First-principles data

Compound; Space group; System; Method; Remark; Change in the rigid work of separation per Ta atom (from the pure crystal's) [eV]; Peak traction (in rigid separation, estimated at r2SCAN's peak opening) [GPa]; Relative change in the peak traction (from the pure crystal's, estimated at r2SCAN's peak opening) [%]
Cu (copper); Fm-3m, no. 225; cleavage fracture on a (100) plane decorated with Ta_Cu substitutional defects, Ta coverage 3.92 atoms nm⁻² or 1 per 4 primitive 1×1 cells, no net cell charge, cleavage through a 1.79 Å interlayer gap; r²SCAN+rVV10 on r²SCAN geometries; not checked against measurements; 0.69; 27.3; 8.1